First-principles data

We ran r2SCAN on Fe6Pd5Au in Immm and found that its net magnetization is 1.72 Bohr magnetons per atom. We ran r2SCAN+U on Na2MgMoO4 in P2/m and found that its net magnetization is 0.00 Bohr magnetons per atom. We ran r2SCAN+U on CsPu2Cl11 in Ibam and found that its net magnetization is 0.00 Bohr magnetons per atom. We ran r2SCAN on IrSi64 in P-43m and found that its net magnetization is 0.01 Bohr magnetons per atom. When AgCrPuO6 in P-31c is calculated with r2SCAN, the net magnetization is 0.33 Bohr magnetons per atom. When KAg2MnCl8 in P-1 is calculated with r2SCAN+U+rVV10, the net magnetization is 0.00 Bohr magnetons per atom. When Ti4FePd3 in P4/mmm is calculated with r2SCAN, the net magnetization is 0.00 Bohr magnetons per atom. We ran r2SCAN+rVV10 on KCuPu2Cl8 in P-1 and found that its net magnetization is 0.83 Bohr magnetons per atom. When Fe2NbIn in P4/mmm is calculated with r2SCAN, the net magnetization is 0.00 Bohr magnetons per atom. When CoRhAl2 in Fm-3m is calculated with r2SCAN, the net magnetization is 0.00 Bohr magnetons per atom. When MnIr2 in Pnma is calculated with r2SCAN, the net magnetization is 0.00 Bohr magnetons per atom. We ran r2SCAN on Ni2Rh4Pt3 in C2/m and found that its net magnetization is 0.62 Bohr magnetons per atom.